| crystal | symmetry | system | functional | remark | formation energy per atom [eV/atom] | experimental value |
|---|---|---|---|---|---|---|
| In₃SrNaP₄ | #215 | - | r2SCAN+D3(BJ) | - | -0.42 | - |
| Ni6SbSe2 | I4mm | - | PET-OMat-S (machine-learned potential) | - | -0.18 | - |
| Cu₂Co | #225 | - | r2SCAN | - | 0.62 | - |
| LaNaI₄ | #26 | - | LDA | - | -1.74 | - |
| TiP-type HfP | P63/mmc | - | RPBE | - | -1.29 | - |
| ordered Ta₀.₄Nb₀.₆N | #187 | - | PBE | - | -1.36 | - |
| FeRu | #166 | - | PBE | not the ground state | 0.17 | - |
| rutile (TiO₂) | - | - | r2SCAN | doubtful: it includes the strain energy of another functional's geometry | -3.33 | formation enthalpy -944 kJ/mol, or -3.261 eV/atom (rutile, 298 K) |
| TiW2HfSi4 | Pmm2 | - | SevenNet-l3i5 (machine-learned potential) | - | -0.31 | - |
| MoNi | #123 | - | SCAN | doubtful: it includes the strain energy of another functional's geometry | 0.05 | - |
| Ni₂LaPbS₆ | #225 | - | PBEsol | - | -0.62 | - |
| AlGa₃SbAs₃ | #8 | - | AM05 | - | -0.29 | - |
| TaBiO₄ | #65 | - | PW91 | - | -2.12 | - |
| PbMg₄P₂As₂ | #123 | - | PBE | doubtful: it includes the strain energy of another functional's geometry | -0.25 | - |
| LiMo3S6 | P-3m1 | - | PBE+D3(BJ) | - | -0.83 | - |
| MgZrO3 | P4mm | - | PBE+D3(BJ) | - | -2.84 | - |
| Cu₆SeS₅ | #8 | - | PBEsol | - | -0.22 | - |
| ordered AlTe₀.₅Se₀.₅ | #160 | - | optB86b-vdW | - | -0.52 | - |
| Ni₃Pt | #166 | spins ferromagnetic | r2SCAN | doubtful: it includes the strain energy of another functional's geometry | 0.02 | - |
| Bi₂Sb₂STe₅ | #12 | - | LDA | doubtful: it includes the strain energy of another functional's geometry | -0.18 | - |
| Nb3TaCo12 | R-3m | - | LDA | - | -0.29 | - |
| GeSc₂Se₂Te₂ | #5 | C2 order | PET-OMAD-S (machine-learned potential) | - | -0.99 | - |
| VTa₃Se₈ | #156 | - | MACE-MPA-0 (machine-learned potential) | doubtful: it includes the strain energy of another functional's geometry | -0.77 | - |
| SnBeSe2 | R-3m | - | r2SCAN | - | -0.26 | - |
| AlBiTi₂O₆ | #123 | - | BLYP | doubtful: it includes the strain energy of another functional's geometry | -2.19 | - |
| TiTaO₄ | #14 | - | PBE | - | -2.69 | - |
| MgSc2SiO6 | P-6m2 | - | PBE+D2 | doubtful: it includes the strain energy of another functional's geometry | -2.97 | - |
| Cd₂PbSeTe₂ | #44 | - | SevenNet-0 (machine-learned potential) | - | -0.47 | - |
| Zn₂CuNi | #47 | - | AM05 | - | -0.18 | - |
| Al₂CoLa | #65 | - | PET-OMat-S (machine-learned potential) | - | -0.41 | - |
| CoFeSi₄ | #227 | - | PBE | - | -0.37 | - |
| Ge₂YGaTe₅ | #160 | - | PET-OMat-S (machine-learned potential) | doubtful: it includes the strain energy of another functional's geometry | -0.47 | - |